DFT results

Compound; System; Theory; Remark; Quadrupole coupling eQVzz/h of ⁹¹Zr [MHz]
monoclinic O2Zr; Y(Zr)–F(O) center, charge -1, spin 1/2, on the O site with 3 Zr at a mean 2.09 Å, about C1 symmetry, nucleus: Zr with 7 O at 2.08 to 2.26 Å, 3.24 Å from the atom with the most spin; PBEsol on HSE06 geometries; not checked against measurements; -15.2